r2SCAN+rVV10 predicts that a surface Si atom (bonded to 3 N, and to Cl of the adsorbate; 0.3 Å below the adsorbate-free surface's top heavy atom; one of 3 alike) beside intact adsorbed ZrCl4 on clean β-Si₃N₄(0001) surface (adsorption density 0.67 nm⁻²) (remark: the surface is metastable, as it has a lower form) has a minimum bond distance r_min(Si–N) of 1.69 Å, a longest Si-N bond distance of 1.76 Å and a r(Si_surf–Cl_ads) of 2.08 Å.